First-principles data

Within PET-OMAD-S+D3(BJ) (machine-learned potential), Ga3As2P (I-4m2) is found to have an elastic constant C44 of 51.49 GPa, a Poisson's ratio (Hill average) of 0.278, a Vickers hardness (empirical estimate) of 5.869 GPa, a longitudinal speed of sound in a polycrystal of 4.975 km/s, a transverse speed of sound in a polycrystal of 2.759 km/s and an elastic Debye temperature of 330.9 K.

Within GFN1-xTB (tight binding), ordered In₀.₄Ga₀.₄Al₀.₂P (R3m) is found to have an elastic constant C44 of 28.73 GPa.